Relaxed structures from a DFT study of the Sb vacancy at the Sb core of the 30° Shockley partial in AlSb (F-43m)

They can include metastable forms and reference structures, such as a clean host or a free molecule. Learned potentials proposed many of the starting structures, and made any amorphous part.

The defect in the dipole's cell (Al288Sb287, charge -3), relaxed in r2SCAN:
575
Lattice="23.3494 -21.4254 1.0394 22.1577 21.4254 -0.9375 0 0 17.4789" pbc="T T T"
Sb 13.619 10.257 -0.415
Al 16.158 11.131 -0.274
Al 31.285 11.131 -0.318
Sb 18.689 6.644 -0.233
Sb 26.293 6.66 -0.182
Al 21.219 7.538 -0.188
Al 28.809 7.547 -0.236
Sb 21.223 10.221 -0.196
Sb 28.782 10.214 -0.235
Al 23.75 11.12 -0.185
Sb 16.196 13.815 -0.239
Al 18.737 14.698 -0.157
Al 26.301 14.708 -0.172
Al 26.356 3.988 -0.126
Sb 23.777 13.799 -0.142
Sb 18.815 17.375 -0.062
Sb 26.37 17.384 -0.087
Al 21.36 18.281 -0.033
Al 29.262 -3.116 0.246
Al 14.062 -3.165 0.345
Sb 34.47 -3.902 0.411
Al 11.687 -6.904 0.539
Al 34.45 -6.608 0.516
Sb 11.68 -4.311 0.559
Sb 9.132 -7.651 0.663
Al 6.732 -3.096 0.775
Al 37.036 -3.066 0.908
Sb 6.857 -0.404 0.87
Al 4.381 0.467 1.022
Sb 44.928 -0.462 1.166
Al 42.426 0.442 1.234
Sb 4.641 3.138 1.323
Sb 37.204 -0.407 1.37
Al 7.21 4.016 1.396
Sb 7.25 6.701 1.499
Al 37.583 4.072 1.618
Sb 37.624 6.731 1.66
Al 9.808 7.547 1.676
Al 12.35 11.173 1.746
Sb 12.398 3.021 1.784
Sb 35.073 3.253 1.811
Sb 14.891 6.658 1.842
Al 32.58 7.61 1.81
Sb 32.565 10.265 1.841
Al 14.907 3.962 1.913
Sb 30.084 6.671 1.94
Al 17.421 7.546 1.941
Sb 17.427 10.233 1.924
Sb 20.016 3.094 2.031
Al 30.144 3.997 2.002
Sb 22.5 6.654 2.005
Al 25.022 7.544 2.002
Sb 25.005 10.218 1.997
Al 19.959 11.12 1.986
Al 27.524 11.11 1.958
Sb 19.991 13.801 2.03
Sb 27.526 13.778 1.999
Sb 32.739 -0.449 2.114
Sb 27.635 3.104 2.061
Al 22.543 3.976 2.061
Al 22.522 14.698 2.051
Sb 22.593 17.376 2.145
Al 25.128 18.286 2.117
Sb 10.398 -0.714 2.19
Sb 17.551 -0.458 2.154
Sb 25.275 -0.461 2.2
Al 20.093 0.418 2.176
Al 27.787 0.432 2.17
Al 12.773 0.373 2.315
Sb 20.416 -18.302 2.396
Al 22.941 -17.398 2.358
Sb 23.004 -14.72 2.441
Al 25.536 -13.83 2.448
Al 22.983 -6.689 2.442
Sb 22.914 -4.017 2.362
Al 17.828 -3.118 2.385
Al 25.433 -3.131 2.369
Al 17.977 -13.81 2.508
Sb 17.978 -11.142 2.535
Sb 25.553 -11.149 2.478
Al 20.494 -10.251 2.483
Al 28.087 -10.26 2.524
Sb 20.466 -7.58 2.46
Sb 28.074 -7.58 2.493
Sb 15.351 -4.054 2.51
Sb 30.563 -4.005 2.472
Al 33.092 -3.073 2.526
Al 15.412 -6.716 2.561
Al 30.607 -6.683 2.573
Al 35.059 0.713 2.618
Sb 33.171 -11.173 2.68
Al 12.942 -10.317 2.695
Sb 12.929 -7.671 2.742
Sb 35.723 -7.55 2.733
Al 10.429 -3.3 2.688
Al 7.88 -6.751 2.859
Sb 7.899 -4.096 2.934
Al 38.275 -6.702 2.975
Sb 38.339 -4.021 3.069
Al 8.17 0.416 3.078
Al 40.906 -3.147 3.171
Sb 3.143 -0.456 3.216
Al 0.643 0.448 3.292
Sb 41.169 -0.476 3.4
Al 38.669 0.395 3.506
Sb 8.498 3.069 3.574
Sb 38.811 3.095 3.752
Al 11.082 3.887 3.909
Sb 11.072 6.605 3.898
Al 36.371 7.592 3.871
Al 33.865 4.172 4.007
Sb 33.827 6.808 4.002
Al 13.604 7.54 4.006
Sb 13.612 10.244 3.958
Al 31.308 11.134 4.047
Sb 16.228 3.095 4.144
Sb 18.708 6.664 4.143
Al 28.819 7.561 4.129
Sb 28.794 10.231 4.132
Al 16.152 11.129 4.098
Sb 16.183 13.817 4.135
Sb 31.417 3.105 4.174
Al 18.754 3.983 4.212
Al 26.357 3.989 4.238
Sb 26.303 6.664 4.183
Al 21.235 7.549 4.185
Sb 21.227 10.228 4.174
Al 23.752 11.121 4.186
Sb 23.774 13.798 4.228
Al 18.726 14.695 4.217
Al 26.298 14.696 4.2
Al 31.51 0.411 4.322
Sb 23.843 3.101 4.254
Sb 18.794 17.373 4.32
Sb 26.355 17.374 4.287
Al 21.336 18.279 4.342
Sb 21.463 -0.456 4.354
Sb 29.007 -0.458 4.398
Al 16.396 0.423 4.413
Al 23.977 0.429 4.361
Sb 24.185 -18.295 4.539
Al 26.727 -17.394 4.548
Al 21.635 -3.124 4.534
Al 19.157 -17.407 4.597
Sb 26.794 -14.712 4.639
Al 21.741 -13.829 4.633
Sb 24.257 -7.582 4.635
Al 19.201 -6.69 4.645
Sb 19.131 -4.018 4.562
Sb 26.722 -4.021 4.576
Al 29.247 -3.119 4.619
Sb 13.897 -0.488 4.603
Sb 19.221 -14.727 4.674
Al 29.336 -13.82 4.707
Sb 21.755 -11.151 4.663
Sb 29.364 -11.133 4.727
Al 16.724 -10.264 4.737
Al 24.279 -10.258 4.658
Sb 16.697 -7.6 4.726
Al 26.784 -6.695 4.662
Al 14.101 -3.155 4.699
Sb 14.222 -11.185 4.846
Al 31.908 -10.248 4.839
Sb 31.919 -7.549 4.783
Sb 34.489 -3.9 4.776
Al 11.646 -6.728 4.912
Al 34.457 -6.608 4.882
Sb 11.61 -4.054 4.944
Sb 9.136 -7.629 5.028
Al 6.727 -3.159 5.16
Al 35.117 0.711 5.235
Al 37.078 -3.099 5.257
Sb 6.948 -0.476 5.302
Al 4.445 0.449 5.402
Sb 44.856 -0.463 5.558
Al 42.354 0.442 5.638
Sb 37.438 -0.473 5.718
Sb 4.648 3.128 5.686
Al 7.215 3.995 5.748
Sb 7.253 6.685 5.853
Al 37.611 4.068 5.96
Sb 37.636 6.726 6.034
Al 9.806 7.54 6.05
Sb 35.116 3.228 6.135
Al 12.347 11.173 6.117
Sb 12.387 3.037 6.205
Sb 14.889 6.653 6.223
Al 32.576 7.624 6.213
Sb 32.567 10.278 6.226
Al 14.932 3.958 6.308
Al 30.133 4.005 6.339
Sb 30.08 6.68 6.309
Al 17.425 7.546 6.316
Sb 17.425 10.231 6.293
Al 27.532 11.111 6.33
Sb 20.064 3.108 6.414
Sb 27.626 3.107 6.43
Al 22.58 3.992 6.436
Sb 22.518 6.667 6.376
Al 25.038 7.552 6.37
Sb 25.012 10.225 6.366
Al 19.96 11.117 6.357
Sb 19.99 13.797 6.397
Sb 27.527 13.779 6.375
Al 22.52 14.694 6.421
Sb 32.951 -0.39 6.466
Sb 22.585 17.371 6.51
Al 25.113 18.284 6.489
Sb 17.764 -0.466 6.56
Sb 25.238 -0.461 6.579
Al 20.249 0.437 6.555
Al 27.742 0.434 6.564
Al 22.924 -17.396 6.732
Sb 22.915 -4.016 6.734
Al 25.431 -3.129 6.74
Sb 20.397 -18.302 6.771
Sb 22.995 -14.718 6.812
Al 25.525 -13.819 6.82
Sb 25.551 -11.139 6.848
Sb 20.468 -7.58 6.834
Al 22.984 -6.689 6.813
Sb 30.584 -3.979 6.835
Al 17.879 -3.135 6.751
Al 12.674 0.417 6.817
Al 17.986 -13.813 6.876
Sb 17.985 -11.146 6.912
Al 20.499 -10.252 6.854
Al 28.085 -10.246 6.898
Sb 28.08 -7.564 6.863
Al 15.435 -6.719 6.919
Al 30.616 -6.662 6.938
Sb 15.387 -4.053 6.859
Al 33.121 -3.038 6.883
Sb 33.17 -11.18 7.046
Al 12.944 -10.31 7.03
Sb 12.939 -7.658 7.038
Sb 35.718 -7.55 7.105
Al 7.884 -6.765 7.239
Al 10.399 -3.291 7.225
Sb 7.881 -4.108 7.339
Al 38.268 -6.698 7.356
Sb 38.321 -4.015 7.467
Al 40.888 -3.138 7.556
Sb 3.132 -0.456 7.559
Al 0.642 0.453 7.632
Al 8.019 0.473 7.593
Sb 10.388 -0.673 7.836
Sb 41.083 -0.46 7.824
Al 38.573 0.466 7.966
Sb 8.474 3.112 7.961
Sb 38.796 3.139 8.14
Al 36.367 7.602 8.236
Al 11.081 3.904 8.344
Al 33.863 4.051 8.35
Sb 11.064 6.619 8.276
Sb 13.613 10.249 8.327
Sb 33.852 6.721 8.36
Al 13.601 7.547 8.385
Al 31.3 11.144 8.423
Sb 16.262 3.105 8.525
Sb 31.381 3.134 8.532
Sb 18.721 6.678 8.515
Al 28.819 7.556 8.505
Sb 21.232 10.235 8.546
Sb 28.793 10.227 8.506
Al 16.155 11.127 8.469
Sb 16.192 13.812 8.502
Al 31.588 0.471 8.609
Sb 23.855 3.105 8.638
Al 18.779 4 8.583
Al 26.367 3.996 8.615
Sb 26.303 6.669 8.559
Al 21.247 7.558 8.556
Al 23.757 11.124 8.557
Sb 23.77 13.799 8.6
Al 18.734 14.696 8.586
Al 26.292 14.694 8.575
Sb 29.075 -0.446 8.734
Sb 18.812 17.373 8.683
Sb 26.327 17.368 8.662
Al 21.356 18.281 8.718
Sb 21.489 -0.455 8.778
Al 16.567 0.441 8.753
Al 23.989 0.432 8.763
Sb 24.185 -18.292 8.901
Al 26.726 -17.392 8.913
Sb 19.14 -4.024 8.947
Sb 26.729 -4.008 8.946
Al 21.643 -3.126 8.911
Sb 14.114 -0.483 8.888
Al 19.158 -17.401 8.979
Sb 26.791 -14.711 9
Al 21.741 -13.825 9.008
Sb 21.758 -11.147 9.037
Al 24.282 -10.253 9.032
Sb 24.262 -7.575 9.007
Al 19.199 -6.694 9.021
Al 26.788 -6.684 9.032
Al 29.259 -3.112 8.984
Sb 19.221 -14.723 9.051
Al 29.336 -13.834 9.07
Sb 29.362 -11.143 9.089
Al 16.715 -10.263 9.106
Sb 16.69 -7.597 9.103
Sb 31.912 -7.545 9.148
Sb 34.469 -3.901 9.149
Al 14.159 -3.163 9.059
Sb 14.201 -11.159 9.212
Al 31.901 -10.242 9.199
Al 11.702 -6.862 9.265
Al 34.449 -6.607 9.253
Sb 11.728 -4.236 9.287
Sb 9.148 -7.63 9.403
Al 6.68 -3.146 9.547
Al 37.037 -3.066 9.648
Sb 6.738 -0.455 9.724
Al 4.288 0.479 9.806
Sb 44.925 -0.464 9.929
Al 42.424 0.441 9.984
Sb 37.205 -0.407 10.108
Sb 4.625 3.144 10.06
Al 7.203 4.005 10.151
Sb 7.244 6.696 10.227
Al 37.584 4.07 10.359
Sb 37.626 6.729 10.403
Al 9.793 7.572 10.417
Al 12.347 11.179 10.486
Sb 12.424 3.051 10.584
Sb 35.073 3.253 10.55
Sb 14.901 6.674 10.591
Al 32.584 7.62 10.551
Sb 32.572 10.278 10.584
Al 14.942 3.983 10.683
Al 30.146 4.003 10.743
Sb 22.518 6.67 10.75
Sb 30.089 6.679 10.682
Al 17.432 7.56 10.687
Al 25.037 7.558 10.745
Sb 17.432 10.244 10.667
Sb 25.017 10.232 10.738
Al 19.965 11.128 10.729
Al 27.537 11.123 10.7
Sb 27.542 13.792 10.741
Sb 10.5 -0.658 10.764
Sb 20.054 3.112 10.797
Sb 27.638 3.108 10.806
Al 22.571 3.995 10.811
Sb 19.995 13.807 10.773
Al 22.527 14.702 10.799
Sb 32.735 -0.448 10.852
Al 27.79 0.436 10.916
Sb 22.598 17.379 10.895
Al 25.133 18.289 10.885
Sb 17.734 -0.453 10.994
Sb 25.279 -0.456 10.956
Al 20.221 0.44 10.959
Sb 20.413 -18.303 11.139
Al 22.936 -17.396 11.104
Sb 22.918 -4.014 11.112
Al 17.872 -3.122 11.124
Al 25.436 -3.127 11.114
Al 12.921 0.416 11.092
Sb 23.001 -14.718 11.183
Al 25.532 -13.827 11.194
Sb 25.551 -11.146 11.22
Al 20.497 -10.25 11.225
Sb 20.469 -7.578 11.208
Sb 28.071 -7.575 11.232
Al 22.986 -6.687 11.186
Sb 30.56 -4.002 11.21
Al 17.979 -13.81 11.251
Sb 17.981 -11.142 11.282
Al 28.084 -10.255 11.264
Al 15.428 -6.698 11.294
Al 30.605 -6.68 11.311
Sb 15.386 -4.034 11.256
Al 33.09 -3.072 11.264
Sb 33.164 -11.155 11.407
Al 12.944 -10.29 11.424
Al 10.445 -3.267 11.417
Al 35.057 0.713 11.354
Sb 12.935 -7.637 11.47
Sb 35.722 -7.546 11.47
Al 7.898 -6.738 11.608
Al 38.275 -6.7 11.716
Sb 7.922 -4.079 11.681
Sb 38.338 -4.02 11.809
Al 8.223 0.454 11.796
Al 40.905 -3.146 11.915
Sb 3.146 -0.455 12.02
Sb 41.164 -0.476 12.146
Al 0.645 0.45 12.06
Al 38.665 0.395 12.248
Sb 8.541 3.104 12.299
Sb 38.81 3.095 12.494
Sb 11.064 6.657 12.613
Al 36.369 7.605 12.607
Al 11.132 3.954 12.749
Al 33.865 4.175 12.746
Sb 33.828 6.813 12.741
Sb 13.616 10.261 12.694
Al 13.598 7.561 12.751
Al 16.154 11.138 12.841
Al 31.315 11.156 12.79
Sb 16.212 3.086 12.904
Sb 31.418 3.107 12.914
Sb 18.709 6.667 12.886
Sb 26.309 6.671 12.928
Al 21.235 7.555 12.926
Al 28.824 7.572 12.872
Sb 21.235 10.235 12.915
Sb 28.802 10.243 12.875
Al 23.76 11.132 12.927
Sb 16.186 13.824 12.876
Al 26.321 14.717 12.947
Sb 23.85 3.105 13.007
Al 18.727 3.983 12.955
Al 26.362 3.995 12.984
Sb 23.793 13.811 12.969
Al 18.729 14.699 12.96
Sb 26.413 17.396 13.033
Sb 29.008 -0.458 13.144
Al 16.287 0.387 13.098
Al 23.994 0.433 13.133
Al 31.51 0.412 13.064
Sb 18.797 17.376 13.063
Al 21.34 18.28 13.09
Sb 21.487 -0.454 13.159
Sb 24.186 -18.292 13.281
Al 19.156 -17.405 13.341
Al 26.73 -17.394 13.302
Sb 19.127 -4.016 13.326
Sb 26.723 -4.02 13.322
Al 21.632 -3.125 13.286
Sb 19.221 -14.726 13.418
Sb 26.796 -14.712 13.38
Al 21.741 -13.827 13.377
Al 29.339 -13.82 13.447
Sb 21.755 -11.149 13.408
Al 24.279 -10.257 13.402
Sb 24.257 -7.581 13.379
Al 19.197 -6.684 13.392
Al 26.785 -6.695 13.405
Al 29.248 -3.12 13.363
Al 14.125 -2.992 13.391
Sb 29.364 -11.133 13.46
Al 16.72 -10.249 13.477
Sb 16.69 -7.584 13.473
Sb 31.918 -7.545 13.52
Sb 34.487 -3.899 13.514
Sb 13.792 -0.353 13.491
Sb 14.218 -11.17 13.578
Al 31.907 -10.243 13.577
Al 11.652 -6.663 13.634
Al 34.456 -6.606 13.621
Sb 11.659 -3.99 13.667
Sb 9.154 -7.606 13.775
Al 6.798 -3.11 13.935
Al 37.075 -3.098 13.997
Al 35.116 0.712 13.971
Sb 7.14 -0.438 14.098
Al 4.583 0.44 14.152
Sb 44.85 -0.462 14.311
Al 42.35 0.445 14.383
Sb 4.674 3.126 14.421
Sb 37.434 -0.472 14.458
Al 7.236 4 14.486
Sb 7.266 6.693 14.583
Al 37.609 4.074 14.698
Sb 37.633 6.733 14.769
Al 9.818 7.558 14.787
Sb 12.299 2.799 14.866
Sb 35.116 3.229 14.873
Sb 14.869 6.627 14.949
Al 12.35 11.181 14.856
Al 14.735 3.914 14.997
Sb 30.081 6.68 15.05
Al 17.396 7.533 15.049
Al 32.576 7.628 14.952
Sb 17.423 10.224 15.032
Sb 32.566 10.281 14.965
Al 30.134 4.006 15.08
Sb 22.511 6.663 15.116
Al 25.032 7.555 15.111
Sb 25.018 10.231 15.106
Al 19.956 11.115 15.096
Al 27.538 11.129 15.07
Sb 19.997 13.797 15.137
Sb 27.557 13.801 15.116
Sb 32.953 -0.391 15.206
Sb 20.035 3.101 15.155
Sb 27.628 3.106 15.174
Al 22.556 3.985 15.178
Al 22.528 14.698 15.159
Sb 22.607 17.375 15.247
Al 25.142 18.292 15.225
Sb 17.642 -0.461 15.299
Sb 25.246 -0.463 15.342
Al 20.151 0.427 15.312
Al 27.747 0.433 15.315
Sb 20.4 -18.3 15.512
Al 22.929 -17.396 15.476
Sb 22.91 -4.018 15.484
Al 17.819 -3.123 15.495
Al 25.428 -3.132 15.486
Sb 22.999 -14.717 15.553
Al 17.983 -13.806 15.616
Al 25.531 -13.821 15.564
Sb 25.555 -11.141 15.589
Al 28.09 -10.251 15.637
Al 20.495 -10.247 15.597
Sb 20.462 -7.576 15.581
Sb 28.083 -7.569 15.603
Al 22.98 -6.69 15.558
Sb 15.323 -4.014 15.594
Sb 30.587 -3.983 15.577
Al 33.122 -3.04 15.623
Sb 17.98 -11.138 15.652
Al 15.411 -6.675 15.653
Al 30.619 -6.667 15.681
Sb 33.171 -11.165 15.785
Al 12.938 -10.29 15.76
Sb 12.924 -7.639 15.766
Sb 35.719 -7.543 15.844
Al 7.912 -6.701 15.983
Al 10.538 -3.086 15.974
Al 38.269 -6.694 16.096
Sb 8.008 -4.045 16.085
Sb 38.32 -4.012 16.206
Al 40.885 -3.135 16.295
Sb 3.178 -0.448 16.274
Al 0.678 0.454 16.36
Al 8.513 0.503 16.353
Sb 41.074 -0.458 16.563
Al 38.567 0.47 16.705
Sb 8.495 3.18 16.701
Al 10.738 -0.689 16.887
Sb 38.794 3.143 16.877
Al 11.113 3.917 16.927
Sb 11.08 6.631 17.007
Al 36.364 7.609 16.972
Al 33.864 4.051 17.088
Sb 33.851 6.721 17.098
Al 13.603 7.556 17.105
Sb 16.151 3.076 17.205
Sb 31.383 3.132 17.272
Al 18.691 3.954 17.304
Al 16.18 0.388 17.384
Al 31.595 0.47 17.35
Sb 23.84 3.097 17.373
Sb 13.64 -0.554 17.472
Sb 21.438 -0.46 17.513
Sb 29.084 -0.45 17.477
Al 23.951 0.425 17.504
Sb 24.2 -18.292 17.639
Al 26.747 -17.4 17.65
Al 19.157 -17.399 17.717
Sb 26.803 -14.717 17.739
Al 21.742 -13.826 17.747
Sb 24.264 -7.579 17.746
Sb 19.105 -4.016 17.685
Sb 26.733 -4.014 17.686
Al 21.613 -3.129 17.651
Sb 19.22 -14.721 17.788
Al 29.35 -13.839 17.806
Sb 21.758 -11.148 17.775
Sb 29.368 -11.147 17.83
Al 16.705 -10.252 17.843
Al 24.283 -10.256 17.771
Sb 16.67 -7.584 17.833
Al 19.181 -6.686 17.762
Al 26.791 -6.69 17.772
Sb 14.192 -11.152 17.945
Al 31.908 -10.249 17.947
Sb 31.915 -7.551 17.893
